First-principles data

[DFT-r2SCAN] crystalline NbZrC₂/HfO₂, interfacial oxygen 2 nm⁻² (remark: a learned potential made the glass): work function of the parted electrode = 5.303 eV, unrelaxed work of separation = 2.938 J/m²
[DFT-r2SCAN] largely disordered TlZr/Al₂O₃, interfacial oxygen 4.5 nm⁻² (remark: a learned potential made the glass): work function of the parted electrode = 4.202 eV
[DFT-r2SCAN] largely disordered Cd/ZrO₂, interfacial oxygen 4.5 nm⁻² (remark: a learned potential made the glass): work function of the parted electrode = 5.063 eV
[DFT-r2SCAN] crystalline Nb₃HfC₄/HfSiO₄, interfacial oxygen 4.5 nm⁻² (remark: a learned potential made the glass): work function of the parted electrode = 4.835 eV